Computed values

Task: estimate the r2SCAN result for wz-AlN:Ca,Sn with 16.7% Ca and 16.7% Sn as percentages of all cation sites (stress-free, single Al$_{32}$Ca$_{8}$Sn$_{8}$N$_{48}$ special quasirandom structure, lowest-barrier path found without constraints for polarization reversal in 48 formula units) (remark: not checked against measurements).
Answer: ferroelectric switching energy barrier 61.1 meV per formula unit

Q: What does HSE06 on r2SCAN+rVV10 geometries give for La-doped polar orthorhombic Hf$_{0.5}$Zr$_{0.5}$O$_{2}$ (Pca2₁) with La on 12.5% of cation sites and charge-compensating vacancies on 3.12% of O sites ((001)-oriented film at +2% epitaxial strain, biaxial, one Hf$_{14}$Zr$_{14}$La$_{4}$O$_{62}$ special quasirandom structure, uniform switching through the Pbcm phase, oxygen ions passing through the cation planes) (remark: not checked against measurements; the polar phase is strongly distorted; includes an atom's hop to another site)?
A: The ferroelectric switching energy barrier is 191.4 meV per formula unit.

Q: What does HSE06 on r2SCAN+rVV10 geometries give for wz-GaN:Mg,Ti with 8.33% Mg and 8.33% Ti as percentages of all cation sites ((0001) layer under equibiaxial strain of 0%, one Ga$_{40}$Mg$_{4}$Ti$_{4}$N$_{48}$ special quasi-random cell, domain-wall-free polarity inversion through the h-BN-like layered structure) (remark: not checked against measurements)?
A: The ferroelectric switching energy barrier is 461.2 meV per formula unit.

Task: estimate the LDA result for wurtzite AlN with O on 6.25% of the anion sites and compensating vacancies on 2.08% of the cation sites ((0001) film at 0% biaxial strain, Al47N45O3 cell, uniform polarization reversal through the layered hexagonal structure) (remark: not checked against measurements).
Answer: ferroelectric switching energy barrier 372.4 meV per formula unit and ΔE(reversed − initial), same dopant site occupancy 0.0 meV per formula unit

Task: estimate the HSE06 on r2SCAN+rVV10 geometries result for polar orthorhombic (Pca21) ZrO$_{2}$ ((101) thin film, -1% biaxial misfit strain, collective polarization reversal with O²⁻ moving across the cation layers, via space group Pbcm) (remark: not checked against measurements).
Answer: ferroelectric switching energy barrier 156.7 meV per formula unit

Q: What does PBEsol give for polar o-ZrO$_{2}$ co-doped on the cation sublattice with Sr (3.12%) and W (3.12%) (fully relaxed, one Zr$_{30}$SrWO$_{64}$ SQS, uniform switching through the tetragonal P4_2/nmc structure) (remark: not checked against measurements)?
A: The ferroelectric switching energy barrier is 33.8 meV per formula unit, the ΔE(reversed − initial), same dopant site occupancy is -6.0 meV per formula unit and the c-axis spontaneous polarization, half the polarization change on switching is 53.1 μC cm⁻².

Q: What does r2SCAN+rVV10 give for wurtzite ZnO with tin substituted on 4.17% of cation sites and a compensating cation-vacancy concentration of 4.17% of cation sites (σ = 0, Zn$_{44}$Sn$_{2}$O$_{48}$ SQS (one configuration), homogeneous P reversal, wurtzite → h-BN-like → inverted wurtzite) (remark: not checked against measurements)?
A: The ferroelectric switching energy barrier is 58.0 meV per formula unit, the ΔE(reversed − initial), same dopant site occupancy is 4.7 meV per formula unit and the c-axis spontaneous polarization, half the polarization change on switching is 73.6 μC cm⁻².

Q: What does r2SCAN give for In-doped polar orthorhombic HfO$_{2}$ (Pca2₁) with In on 6.25% of cation sites and charge-compensating vacancies on 1.56% of O sites ((001)-oriented film at +2% epitaxial strain, biaxial, one Hf$_{30}$In$_{2}$O$_{63}$ special quasirandom structure, uniform switching through the Pbcm phase, oxygen ions passing through the cation planes) (remark: not checked against measurements)?
A: The ferroelectric switching energy barrier is 198.1 meV per formula unit, the ΔE(reversed − initial), same dopant site occupancy is 12.4 meV per formula unit and the c-axis spontaneous polarization, half the polarization change on switching is 72.2 μC cm⁻².

Q: What does r2SCAN give for wz-AlN:Zn,Zr with 8.33% Zn and 8.33% Zr as percentages of all cation sites ((0001)-oriented film at +2% biaxial strain, single Al$_{40}$Zn$_{4}$Zr$_{4}$N$_{48}$ special quasirandom structure, lowest unconstrained polarization-switching path found for 48 formula units) (remark: not checked against measurements)?
A: The ferroelectric switching energy barrier is 72.5 meV per formula unit.

Task: estimate the PBEsol result for Sc-doped polar orthorhombic HfO$_{2}$ (Pca2₁) with Sc on 12.5% of cation sites and charge-compensating vacancies on 3.12% of O sites (Hf$_{28}$Sc$_{4}$O$_{62}$ SQS (one configuration), (111) film strained biaxially by -2%, collective polarization reversal with role reversal of polar and spacer layers) (remark: not checked against measurements).
Answer: ferroelectric switching energy barrier 68.7 meV per formula unit, ΔE(reversed − initial), same dopant site occupancy 41.8 meV per formula unit and c-axis spontaneous polarization, half the polarization change on switching 51.0 μC cm⁻²

Task: estimate the HSE06 on r2SCAN+rVV10 geometries result for Si-doped polar orthorhombic (Pca2_1) Hf$_{0.5}$Zr$_{0.5}$O$_{2}$ with Si on 6.25% of the cation sites and uncompensated vacancies on 1.56% of the O sites (fully relaxed, one Hf$_{15}$Zr$_{15}$Si$_{2}$O$_{63}$ SQS, uniform switching through the tetragonal P4_2/nmc structure) (remark: not checked against measurements; the tetragonal structure is distorted).
Answer: ferroelectric switching energy barrier 44.9 meV per formula unit

Task: estimate the LDA result for V/N co-substituted polar orthorhombic ZrO$_{2}$, V at 3.12% of the cation sublattice and N at 1.56% of the anion sublattice (fully relaxed, one Zr$_{31}$VO$_{63}$N SQS, uniform switching through the tetragonal P4_2/nmc structure) (remark: not checked against measurements).
Answer: ferroelectric switching energy barrier 37.8 meV per formula unit, ΔE(reversed − initial), same dopant site occupancy 2.8 meV per formula unit and c-axis spontaneous polarization, half the polarization change on switching 54.2 μC cm⁻²

Task: estimate the r2SCAN result for titanium-doped ZrO$_{2}$ in the polar Pca2_1 phase, Ti on 12.5% of cation sites ((111)-oriented film at -2% epitaxial strain, biaxial, one Zr$_{28}$Ti$_{4}$O$_{64}$ special quasirandom structure, uniform switching through the Pbcm phase, oxygen ions passing through the cation planes) (remark: not checked against measurements).
Answer: ferroelectric switching energy barrier 96.5 meV per formula unit, ΔE(reversed − initial), same dopant site occupancy -6.0 meV per formula unit and c-axis spontaneous polarization, half the polarization change on switching 68.8 μC cm⁻²

Task: estimate the r2SCAN+rVV10 result for wurtzite ZnO with Sc on 8.33% of the cation sites and compensating vacancies on 4.17% of the cation sites (stress-free, one quasi-random Zn42Sc4O48 cell, lowest unconstrained path found for polarization reversal in 48 formula units) (remark: not checked against measurements).
Answer: ferroelectric switching energy barrier 44.5 meV per formula unit

Task: estimate the r2SCAN+rVV10 result for wz-GaN:Mg,Mo with 6.25% Mg and 2.08% Mo as percentages of all cation sites (stress-free, single Ga$_{44}$Mg$_{3}$MoN$_{48}$ special quasirandom structure, lowest-barrier path found without constraints for polarization reversal in 48 formula units) (remark: not checked against measurements).
Answer: ferroelectric switching energy barrier 107.1 meV per formula unit

Task: estimate the r2SCAN+rVV10 result for polar orthorhombic ZrO$_{2}$ (S.G. 29, Pca21), 1.56% O site vacancies, uncompensated (biaxially strained (0%) (001) film, Zr$_{32}$O$_{63}$ cell, single-domain reversal with O anions crossing the cation planes, through the Pbcm structure) (remark: not checked against measurements).
Answer: ferroelectric switching energy barrier 121.4 meV per formula unit, ΔE(reversed − initial), same dopant site occupancy 0.0 meV per formula unit and c-axis spontaneous polarization, half the polarization change on switching 65.4 μC cm⁻²